{"formula": "Ca1 In5 Ni1", "sg": "P4/mmm", "case": "(100) face, terminated by a half layer of In, with CaNiIn2 beneath", "xc": "DFT (r2SCAN)", "half the trace of the surface stress tensor (tensile positive) [N/m]": 1.0}
{"formula": "RbTmS2", "sg": "R-3m", "case": "(0001) surface, ending in half a plane of Rb over S", "xc": "r2SCAN+rVV10", "remark": "The ionisation energy lies outside the usual range, so it may be wrong", "half the trace of the surface stress tensor (tensile positive) [N/m]": 0.0}
{"formula": "Al7 Au3 Ca1", "sg": "R-3c", "case": "(0001) face, terminated by a half layer of Ca, with 3 Al beneath", "xc": "DFT (r2SCAN)", "half the trace of the surface stress tensor (tensile positive) [N/m]": 0.2}
{"formula": "AuCu3-type NpPd3", "case": "(110) face, terminated by a half layer of Pd, with NpPd beneath", "xc": "DFT (r2SCAN)", "half the trace of the surface stress tensor (tensile positive) [N/m]": 1.9}
{"formula": "B1 N1 Nb2", "sg": "Cmcm", "case": "(001) face, B1 N1 Nb2-terminated, with B1 N1 Nb2 beneath", "xc": "DFT (r2SCAN)", "half the trace of the surface stress tensor (tensile positive) [N/m]": 1.0}
{"formula": "sodium tetraphenylborate (C24H20BNa)", "sg": "I-42m", "case": "(110) face, H-terminated, with C beneath", "xc": "r2SCAN+rVV10", "half the trace of the surface stress tensor (tensile positive) [N/m]": 0.0}
{"formula": "Ge1 Ni2 Sr1", "sg": "P6_3/mmc", "case": "(10-10) face, terminated by a half layer of Ge, with SrNi2 beneath", "xc": "DFT (r2SCAN)", "half the trace of the surface stress tensor (tensile positive) [N/m]": 0.1}
{"formula": "infinite-layer SrCuO2", "sg": "P4/mmm", "case": "(101) face, terminated by a half layer of O, with SrCuO beneath", "xc": "DFT (r2SCAN)", "half the trace of the surface stress tensor (tensile positive) [N/m]": 0.3}
{"formula": "BiIn3Te2", "sg": "I4/mmm", "case": "(101) surface, ending in half a plane of In over Te, In and Bi", "xc": "r2SCAN+rVV10", "half the trace of the surface stress tensor (tensile positive) [N/m]": 0.3}
{"formula": "Ba1 F11 Hf2", "sg": "Ibam", "case": "(010) face, F-terminated, with 2 F beneath", "xc": "DFT (r2SCAN)", "half the trace of the surface stress tensor (tensile positive) [N/m]": 0.2}
{"formula": "Fe7 Zn1", "sg": "I4/mmm", "case": "(101) face, terminated by a half layer of Zn, with Fe beneath", "xc": "DFT (r2SCAN)", "half the trace of the surface stress tensor (tensile positive) [N/m]": 1.8}
{"formula": "C6 Mo1 Ti5", "sg": "C2/m", "case": "(10-1) face, C6 Mo1 Ti5-terminated, with C6 Mo1 Ti5 beneath", "xc": "DFT (r2SCAN)", "half the trace of the surface stress tensor (tensile positive) [N/m]": 3.4}
{"formula": "Ba1 Ge2 Ni2", "sg": "I4/mmm", "case": "(110) face, terminated by a half layer of BaGe2, with 2 Ni beneath", "xc": "DFT (r2SCAN)", "half the trace of the surface stress tensor (tensile positive) [N/m]": 0.4}
{"formula": "Br3 La6 Si7", "sg": "Pmmn", "case": "(011) face, Br-terminated, with Si beneath", "xc": "DFT (r2SCAN)", "half the trace of the surface stress tensor (tensile positive) [N/m]": 0.3}
{"formula": "AlIrO4", "sg": "Cmmm", "case": "(110) surface, ending in half a plane of Al over O", "xc": "DFT (r2SCAN)", "half the trace of the surface stress tensor (tensile positive) [N/m]": -5.5}
{"formula": "neptunium triiodide (NpI3)", "sg": "Cmcm", "case": "(041) face, I-terminated, with I, I, Np and I beneath", "xc": "r2SCAN+rVV10", "half the trace of the surface stress tensor (tensile positive) [N/m]": 0.2}
{"formula": "Li4P2O8·4H2O", "sg": "P2_1/c", "case": "(100) face, H-terminated, with LiO beneath", "xc": "DFT (r2SCAN)", "half the trace of the surface stress tensor (tensile positive) [N/m]": 0.7}
{"formula": "Cu3 Sn1", "sg": "P6_3/mmc", "case": "(0001) face, Cu3 Sn1-terminated, with Cu3 Sn1 beneath", "xc": "DFT (r2SCAN)", "half the trace of the surface stress tensor (tensile positive) [N/m]": 3.7}
{"formula": "Co2 Pt3", "sg": "I4/mmm", "case": "(105) face, Co2 Pt3-terminated, with Co2 Pt3 beneath", "xc": "DFT (r2SCAN)", "half the trace of the surface stress tensor (tensile positive) [N/m]": 2.7}
{"formula": "Sc5 Te2", "sg": "Cmcm", "case": "(110) face, Sc-terminated, with Sc, Te, Sc and Sc beneath", "xc": "DFT (r2SCAN)", "half the trace of the surface stress tensor (tensile positive) [N/m]": 1.6}
{"formula": "Ba1 Cu2 O2", "sg": "I4_1/amd", "case": "(001) face, terminated by a half layer of Ba, with O beneath", "xc": "DFT (r2SCAN)", "half the trace of the surface stress tensor (tensile positive) [N/m]": 0.4}
{"formula": "Ca4Bi6O13", "sg": "Amm2", "case": "(120) surface, ending in 3 O over Ca", "xc": "DFT (r2SCAN)", "half the trace of the surface stress tensor (tensile positive) [N/m]": -0.3}
{"formula": "Ba2 Bi1 Ir3 O12", "sg": "C2/m", "case": "(20-1) face, terminated by a half layer of Bi, with Ba beneath", "xc": "DFT (r2SCAN)", "half the trace of the surface stress tensor (tensile positive) [N/m]": -0.8}
{"formula": "Cr6 Mg1 P4", "sg": "P-6m2", "case": "(11-20) face, P-terminated, with 2 Cr beneath", "xc": "DFT (r2SCAN)", "half the trace of the surface stress tensor (tensile positive) [N/m]": 0.3}